{"compound": "Y5Ni2Al3", "space_group": "Cmcm", "method": "DFT (r2SCAN)", "absorption of a small sphere in water (400 to 700 nm) [μm²/μm³]": 19, "absorption of a small sphere in water (700 to 1350 nm) [μm²/μm³]": 6.1}
{"compound": "Mg2Zn15Al2", "space_group": "R-3m", "method": "DFT (r2SCAN)", "absorption of a small sphere in water (400 to 700 nm) [μm²/μm³]": 5.6, "absorption of a small sphere in water (700 to 1350 nm) [μm²/μm³]": 2.1}
{"compound": "Hf2RhIr", "space_group": "Pmmn", "method": "DFT (r2SCAN)", "absorption of a small sphere in water (400 to 700 nm) [μm²/μm³]": 17, "absorption of a small sphere in water (700 to 1350 nm) [μm²/μm³]": 5.9}
{"compound": "Ca4YPt5", "space_group": "P4/mmm", "method": "DFT (r2SCAN)", "absorption of a small sphere in water (400 to 700 nm) [μm²/μm³]": 30, "absorption of a small sphere in water (700 to 1350 nm) [μm²/μm³]": 3.4}
{"compound": "Ti2TaCu", "space_group": "P4/mmm", "method": "DFT (r2SCAN)", "absorption of a small sphere in water (400 to 700 nm) [μm²/μm³]": 16, "absorption of a small sphere in water (700 to 1350 nm) [μm²/μm³]": 3.9}
{"compound": "Nb4InC2Se", "space_group": "P-6m2", "method": "DFT (r2SCAN)", "absorption of a small sphere in water (400 to 700 nm) [μm²/μm³]": 14, "absorption of a small sphere in water (700 to 1350 nm) [μm²/μm³]": 5.8}
{"compound": "Sr4Au3Al", "space_group": "Pmm2", "method": "DFT (r2SCAN)", "absorption of a small sphere in water (400 to 700 nm) [μm²/μm³]": 39, "absorption of a small sphere in water (700 to 1350 nm) [μm²/μm³]": 7.3}
{"compound": "Zr3SiN", "space_group": "Cmcm", "method": "DFT (r2SCAN)", "absorption of a small sphere in water (400 to 700 nm) [μm²/μm³]": 16, "absorption of a small sphere in water (700 to 1350 nm) [μm²/μm³]": 5.9}